[r2SCAN ΔSCF on r2SCAN+rVV10 geometries] bare α-Al2O3(0001), surface Al atom (bonded to 3 O, and to Cl of the adsorbate; 0.3 Å above the adsorbate-free surface's top heavy atom) beside reacted SiMeCl3 (split into CH3Cl2Si (on Al and O) and Cl (on Al)), coverage 0.73 per nm² (remark: its lab check passed, but had no case like this; other products may be lower): Al 2p3/2 core-level shift with respect to the substrate line = 0.17 eV, ΔBE_initial(Al 2p3/2) vs. substrate peak = -0.13 eV, screening component of the substrate-referenced aluminum 2p3/2 binding-energy shift = 0.30 eV